Simulation summary

* bare TiN(100), MoO2Cl2 adsorbed on a full inhibitor layer of 1,2-ethanedithiol (bound by ethanedithiol → C2H5S2* + ½ H2; 3.4 per nm²), 1.78 nm² cell: r2SCAN+rVV10 (remark: not checked against measurements; the inhibitors move aside, over an unknown barrier; the reference layer relaxed to a lower form) ΔE$_{ads}$ for the molecularly adsorbed state (negative = stable) -2.28 eV
* a-HfO$_{2}$ with an OH site density of 6.7 sites/nm², tris(methylcyclopentadienyl)yttrium adsorbed, supercell area of 1.19 nm²: HSE06-D3(BJ)//r2SCAN+rVV10 (remark: not checked against measurements; crowded by its periodic images; one patch of a glass that a learned potential made) ΔE$_{ads}$ for the molecularly adsorbed state (negative = stable) -1.71 eV
* (101) surface of α-cristobalite SiO$_{2}$ with an areal chlorine density of 4.9 nm⁻², reaction Cl* + MoOCl4 → MoOCl5* (bound by one of its O in the place of that Cl), supercell area of 1.63 nm²: rev-vdW-DF2//r2SCAN+rVV10 (remark: not checked against measurements) energy of the adsorbed products relative to the separated reactants -0.15 eV